Simulation summary

When the isolated neutral Ne–Cd diatomic system (classical trajectories on the repulsive branch of the lowest potential curve found, at the stated c.m. energy) is calculated with scalar-relativistic r²SCAN (remark: not checked against measurements), the diffusion cross section at 100 eV is 3.44 Å², the diffusion cross section at 300 eV is 1.99 Å², the diffusion cross section at 1000 eV is 0.978 Å² and the diffusion cross section at 3000 eV is 0.459 Å².
We ran scalar-relativistic PBE0 on the isolated neutral F–Sr diatomic system (classical trajectories on the repulsive branch of the lowest potential curve found, at the stated c.m. energy) (remark: not checked against measurements) and found that its diffusion cross section at 100 eV is 2.76 Å², its diffusion cross section at 300 eV is 1.67 Å², its diffusion cross section at 1000 eV is 0.825 Å² and its diffusion cross section at 3000 eV is 0.369 Å².
We ran scalar-relativistic r²SCAN on an isolated pair of neutral Co and Nb atoms (lowest electronic state found, classical scattering by the repulsive part of the potential, by centre-of-mass energy) (remark: not checked against measurements) and found that its diffusion cross section at 100 eV is 3.56 Å², its diffusion cross section at 300 eV is 2.33 Å², its diffusion cross section at 1000 eV is 1.35 Å² and its diffusion cross section at 3000 eV is 0.718 Å².
When the Ru–Ru pair (neutral atoms, isolated) (classical trajectories on the repulsive branch of the lowest potential curve found, at the stated c.m. energy) is calculated with scalar-relativistic PBE0 (remark: not checked against measurements), the diffusion cross section at 100 eV is 4.40 Å², the diffusion cross section at 300 eV is 2.99 Å², the diffusion cross section at 1000 eV is 1.78 Å² and the diffusion cross section at 3000 eV is 0.967 Å².
When the isolated neutral Co–Pb diatomic system (classical trajectories on the repulsive branch of the lowest potential curve found, at the stated c.m. energy) is calculated with scalar-relativistic LDA (remark: not checked against measurements), the diffusion cross section at 100 eV is 4.66 Å², the diffusion cross section at 300 eV is 2.99 Å², the diffusion cross section at 1000 eV is 1.67 Å² and the diffusion cross section at 3000 eV is 0.929 Å².
We ran scalar-relativistic ωB97M-V on the isolated neutral Li–Sb diatomic system (classical trajectories on the repulsive branch of the lowest potential curve found, at the stated c.m. energy) (remark: not checked against measurements) and found that its diffusion cross section at 100 eV is 2.22 Å², its diffusion cross section at 300 eV is 1.18 Å², its diffusion cross section at 1000 eV is 0.490 Å² and its diffusion cross section at 3000 eV is 0.196 Å².
When the isolated neutral Ge–Zr diatomic system (classical trajectories on the repulsive branch of the lowest potential curve found, at the stated c.m. energy) is calculated with scalar-relativistic r²SCAN (remark: not checked against measurements), the diffusion cross section at 100 eV is 4.38 Å², the diffusion cross section at 300 eV is 2.69 Å², the diffusion cross section at 1000 eV is 1.45 Å² and the diffusion cross section at 3000 eV is 0.774 Å².
When the isolated neutral P–Au diatomic system (classical trajectories on the repulsive branch of the lowest potential curve found, at the stated c.m. energy) is calculated with scalar-relativistic CCSD(T) (remark: not checked against measurements), the diffusion cross section at 100 eV is 4.04 Å², the diffusion cross section at 300 eV is 2.57 Å² and the diffusion cross section at 1000 eV is 1.38 Å².
We ran scalar-relativistic r²SCAN on the isolated neutral Cu–Xe diatomic system (classical trajectories on the repulsive branch of the lowest potential curve found, at the stated c.m. energy) (remark: not checked against measurements) and found that its diffusion cross section at 100 eV is 4.41 Å², its diffusion cross section at 300 eV is 2.83 Å², its diffusion cross section at 1000 eV is 1.59 Å² and its diffusion cross section at 3000 eV is 0.839 Å².
When the Ca–Ca pair (neutral atoms, isolated) (classical trajectories on the repulsive branch of the lowest potential curve found, at the stated c.m. energy) is calculated with scalar-relativistic PBE0 (remark: not checked against measurements), the diffusion cross section at 100 eV is 3.66 Å², the diffusion cross section at 300 eV is 2.02 Å², the diffusion cross section at 1000 eV is 0.960 Å² and the diffusion cross section at 3000 eV is 0.427 Å².
We ran scalar-relativistic LDA on the isolated neutral Be–Rh diatomic system (classical trajectories on the repulsive branch of the lowest potential curve found, at the stated c.m. energy) (remark: not checked against measurements) and found that its diffusion cross section at 100 eV is 2.09 Å², its diffusion cross section at 300 eV is 1.18 Å², its diffusion cross section at 1000 eV is 0.536 Å² and its diffusion cross section at 3000 eV is 0.226 Å².
When the isolated neutral H–Hg diatomic system (classical trajectories on the repulsive branch of the lowest potential curve found, at the stated c.m. energy) is calculated with scalar-relativistic ωB97M-V (remark: not checked against measurements), the diffusion cross section at 100 eV is 1.23 Å², the diffusion cross section at 300 eV is 0.613 Å², the diffusion cross section at 1000 eV is 0.239 Å² and the diffusion cross section at 3000 eV is 0.0878 Å².